DFT results

At the r²SCAN ΔSCF on r²SCAN+rVV10 geometries level, a surface Zr atom (bonded to 7 O and H; 1.2 Å below the adsorbate-free surface's top heavy atom) beside intact adsorbed SiH2(NEt2)2 on hydroxylated (1̄11) face of monoclinic-phase ZrO₂ bearing 4.5 bridging OH groups per square nanometer (0.75 nm⁻² coverage) (remark: its lab check passed, but had no case like this; its calibration, in a metal, may not carry over; a bond of the surface opens; less sure for a transition metal in a compound) shows a core-level Zr 3d5/2 binding energy (from the vacuum level of the adsorbate-free surface, calibrated to one measured line) of 186.35 eV.